Simulation summary

compound; symmetry; system; method; volumetric mass density [g/cm3]; avg. NN distance rNN [angstrom]; d_min(Cd–first shell) [angstrom]; maximum first-shell bond length around cadmium [angstrom]; mean ε_trans [%]; experiment
cubic perovskite CsCdF3; #221; +3.6% [001] uniaxial strain; r2SCAN meta-GGA; 5.452; 2.429; 2.225; 2.325; -0.830; unstrained CsCdF3 (perovskite (cubic), Pm-3m): density 5.639 g/cm³ (298 K, X-ray)